Calculated properties

crystal	system	method	remark	ΔWF upon coating (vacuum-level offset, band bending not included) [eV]
anatase-type TiO2 with a clean exposed (101) plane	ordered monolayer of the alcohol C4H10O (R-OH → RO* + H*, R = butyl, H* on a surface anion), coverage 3.45 molecules nm⁻², 2 per surface cell	rev-vdW-DF2	this kind of calculation missed its lab check; such changes were mostly too negative; protons moved, so the layer isn't quite the equation's product	-1.72
bare monoclinic WO3(001) substrate	ordered monolayer of the alcohol C4H10O (R-OH → RO* + H*, R = butyl, H* on a surface anion), coverage 1.84 molecules nm⁻², 1 per surface cell	optB88-vdW on rev-vdW-DF2 geometries	this kind of calculation missed its lab check; such changes were mostly too negative; protons moved, so the layer isn't quite the equation's product	-1.28